| Formula | Case | Theory | Remark | Result |
|---|---|---|---|---|
| elementary step Si3H8* → SiH3SiH2SiH2* + H* on the Si-precovered (7.6 per nm²) Si-terminated IrSi(011) surface, axes b < a < c | 1.57 nm² cell | r²SCAN+rVV10//rev-vdW-DF2 | the same calculation in rev-vdW-DF2 missed its lab check on clean surfaces' barriers; it binds differently on the clean surface; the clean surface's value is doubtful | change in transition-state energy from the clean surface, with both energies relative to the gas 0.52 eV |
| phosphorus atom replacing tungsten in a free-standing 2H-WS2 monolayer | - | dielectric-dependent range-separated hybrid r²SCAN | such values missed their lab check | charge-state transition level (0/+) referenced to the VBM 0.53 eV; charge-state transition level (0/+) under the CBM 2.39 eV; CTL (+1/0) w.r.t. vacuum -5.90 eV; charge-state transition level (−/0) referenced to the VBM 1.51 eV; charge-state transition level (−/0) under the CBM 1.41 eV; CTL (0/-1) w.r.t. vacuum -4.92 eV |
| gaseous RuMe | name: methylruthenium | binary-encounter-Bethe (BEB) theory on Hartree-Fock orbitals with an ωB97M-V threshold | not checked against measurements | total electron-impact ionization cross section Q_ion(8 eV) 0.143 Å²; total electron-impact ionization cross section Q_ion(10 eV) 0.787 Å²; total electron-impact ionization cross section Q_ion(12 eV) 1.59 Å²; total electron-impact ionization cross section Q_ion(15 eV) 3.05 Å²; total electron-impact ionization cross section Q_ion(20 eV) 5.31 Å² |
| TiN(001)/m-HfO2(010)/TiN(001) stack with 3.7 extra O atoms per nm² | Hf atom (bonded to 7 O at 2.15 to 2.28 Å and 1 N at 2.19 Å; bonded to the added N; 3.1 Å into the monoclinic HfO2(010) from the electrode's outer plane) at N on O's site (2.1 Å into the monoclinic HfO2(010) from the electrode's outer plane) in a stack | PBEsol ΔSCF on r²SCAN geometries | atoms' shifts narrowly missed their lab check; one small model of the interface; the shift's zero is unsure by a few tenths of an eV; the frozen core made Hf's shifts 21% too large in test molecules | ΔE_B(Hf 4f) with respect to the mean E_B 3 to 5.5 Å from the metal in monoclinic HfO2(010) without the defect 0.05 eV; Hf 4f core-level shift in the initial-state approximation, referenced to the average over sites 3–5.5 Å from the metal in defect-free m-HfO2(010) 0.27 eV; screening part of the Hf 4f XPS chemical shift, measured from the mean line position 3–5.5 Å away from the metal in (010)-oriented monoclinic HfO2 with the defect absent -0.22 eV |
| unsupported 6-cation-layer ZrO2 (111) slab cleaved from the monoclinic P21/c phase | bare, doped with 1 Si for Zr per 49 Å² cell, dopants in the outermost cation layer | r²SCAN+rVV10 | not checked against measurements | avg. effective CN of Si 3.9; mean distance from Si to its bonded neighbours 1.644 angstrom; avg. Si partial charge (Bader) 3.19 e; average bond vector change in regions remote from the dopants 0.02 angstrom |
| gaseous BCl2(NC4H8) | name: dichloro(pyrrolidino)borane | PBE0-D3(BJ)//ωB97X-D3(BJ) | - | vertical ionization energy 9.08 eV |
| the transition state of the gas-phase ligand exchange Rh(C2H5)2Cl + Zn(C2H5)2 → Rh(C2H5)3 + Zn(C2H5)Cl | singlet path | ωB97X-D3(BJ) | - | Rh-Cl distance (breaking bond) 2.37 angstrom; Mayer bond order of the breaking Rh–Cl bond 0.86; Zn-C distance (breaking bond) 2.40 angstrom; Mayer bond order of the breaking Zn–C bond 0.23; length of the forming Rh–C bond 2.05 angstrom; Mayer's bond order for the nascent rhodium-carbon bond 0.85 |
| binding of C2H4O7P2⁴⁻ to [VO(H2O)5]²⁺ in water to give [VO(C2H5O7P2)(OH)(H2O)2]²⁻ and 2 H2O | ligand, in any protonation state: 1-hydroxyethane-1,1-diphosphonate | ωB97M-V/SMD//B3LYP-D4 with no outer waters | this method missed its lab check; the method's mean absolute error on like measurements is 9.3 log units | log10 of the complex formation constant at 25 °C 42.0; standard molar Gibbs energy of reaction at 25 °C -239.6 kJ mol⁻¹ |